r2SCAN with HSE06 band edges gives GaAs (110) with a LaSi overlayer (remark: this method failed a lab check: a barrier's change between two contacts on one III–V crystal; this method failed a lab check: a barrier's change between two nitrides or other such compounds on Si or Ge) an n-SBH of 0.75 eV and a p-SBH of 0.48 eV.
r2SCAN with HSE06 band edges gives TiC on AlGaN2(000-1) (remark: this method failed its lab check) an n-SBH of 0.98 eV and a p-SBH of 3.21 eV.
r2SCAN+rVV10 with HSE06 band edges gives Be(0001) on YF3(111) (β-YF3 structure) an n-SBH of 3.85 eV.
r2SCAN with HSE06 band edges gives Ni2B on 4H-SiC(0001) (remark: this method failed its lab check) an n-SBH of 1.16 eV and a p-SBH of 1.98 eV.
r2SCAN+rVV10 with HSE06 band edges predicts that orthorhombic Cu$_{3}$Sn (100) deposited on orthorhombic ScAlO$_{3}$ (001) (remark: this method failed a lab check: a barrier's change between two metals on one substrate) has an n-SBH of 3.05 eV and a p-SBH of 3.49 eV.
r2SCAN with HSE06 band edges predicts that BP (110) with a Cd overlayer (remark: this method failed a lab check: a barrier's change between two contacts on one III–V crystal; this method failed a lab check: a barrier's change between two nitrides or other such compounds on Si or Ge) has an n-SBH of 1.30 eV and a p-SBH of 0.65 eV.
r2SCAN with HSE06 band edges gives InGaP$_{2}$ (001) with a HfSi overlayer (remark: this method failed a lab check: a barrier's change between two contacts on one III–V crystal; this method failed a lab check: a barrier's change between two nitrides or other such compounds on Si or Ge) an n-SBH of 0.90 eV and a p-SBH of 0.83 eV.
r2SCAN+rVV10 with HSE06 band edges gives cubic LaMg$_{2}$ (100) deposited on cubic MgO (100) (remark: this method failed a lab check: a barrier's change between two metals on one substrate) an n-SBH of 2.31 eV and a p-SBH of 4.39 eV.
r2SCAN with HSE06 band edges predicts that SiGe (001) with an Y$_{2}$Au overlayer (remark: this method failed its lab check) has an n-SBH of 0.22 eV and a p-SBH of 0.81 eV.
r2SCAN with HSE06 band edges gives 6H-SiC (000$\bar{1}$) with an YC$_{2}$ overlayer (remark: this method failed its lab check) an n-SBH of 1.47 eV and a p-SBH of 1.44 eV.
r2SCAN+rVV10 with HSE06 band edges gives Sb (0001)/monolayer GaS (remark: this method failed a lab check: a barrier's change between two contacts, against spectra) an n-SBH of 0.591 eV and a p-SBH of 2.683 eV.
r2SCAN with hybrid band edges gives amorphous B0.6Tm0.4O1.5 on 4H-SiC (remark: a learned potential made the glass; this method failed a lab check: barrier for electrons; 4f levels left out) a conduction band offset (insulator minus the semiconductor) of 1.616 eV.
r2SCAN+rVV10 with HSE06 band edges predicts that monolayer MoTe2 on Zr(0001) (remark: this method failed a lab check: a barrier's change between two contacts, against spectra) has an n-SBH of 0.584 eV and a p-SBH of 0.792 eV.
r2SCAN with HSE06 band edges predicts that Si (110) with a Zr$_{5}$Ge$_{3}$ overlayer has an n-SBH of 0.16 eV and a p-SBH of 0.96 eV.
r2SCAN+rVV10 with HSE06 band edges gives tetragonal CuAl$_{2}$ (110) deposited on cubic NbFeSb (110) (remark: this method failed a lab check: a barrier's change between two metals on one substrate) an n-SBH of 0.53 eV and a p-SBH of 0.73 eV.
r2SCAN+rVV10 with HSE06 band edges predicts that monoclinic NbAs$_{2}$ (20$\bar{1}$) deposited on hexagonal InGaO$_{3}$ (10$\bar{1}$2) (remark: this method failed a lab check: a barrier's change between two metals on one substrate) has an n-SBH of -0.07 eV and a p-SBH of 3.37 eV.
r2SCAN+rVV10 with HSE06 band edges gives P-6m2 TaN(10-10) on Pnma YF3(010) (remark: this method failed a lab check: a barrier's change between two metals on one substrate) an n-SBH of 4.81 eV and a p-SBH of 5.50 eV.
r2SCAN with HSE06 band edges gives 6H-SiC (0001) with a RuSb overlayer (remark: this method failed its lab check) an n-SBH of 0.64 eV and a p-SBH of 2.26 eV.
r2SCAN+rVV10 with HSE06 band edges predicts that cubic SrMg (110) deposited on orthorhombic BaTiO$_{3}$ (100) (remark: this method failed a lab check: a barrier's change between two metals on one substrate) has an n-SBH of 0.11 eV and a p-SBH of 3.40 eV.
r2SCAN+rVV10 with HSE06 band edges gives the interface between Zn (0001) and Ti-terminated CaTiO$_{3}$ (010) an n-SBH of 0.34 eV.
r2SCAN with HSE06 band edges gives β-Ga$_{2}$O$_{3}$ (001) with a NbPt$_{2}$ overlayer (remark: this method failed its lab check) an n-SBH of 0.72 eV and a p-SBH of 3.47 eV.
r2SCAN with hybrid band edges gives amorphous Y0.6Al0.4O1.5 on GaN (remark: a learned potential made the glass; this method failed a lab check: barrier for electrons) a conduction band offset (insulator minus the semiconductor) of 1.864 eV.
r2SCAN+rVV10 with HSE06 band edges gives Co (10$\bar{1}$0)/monolayer WSSe (Se side down) (remark: this method failed a lab check: a barrier's change between two contacts, against spectra) an n-SBH of 0.85 eV and a p-SBH of 1.08 eV.
r2SCAN with HSE06 band edges predicts that V on ZnTe(001) (remark: this method failed a lab check: a barrier's change between two contacts on one III–V crystal; this method failed a lab check: a barrier's change between two nitrides or other such compounds on Si or Ge) has an n-SBH of 1.31 eV and a p-SBH of 0.65 eV.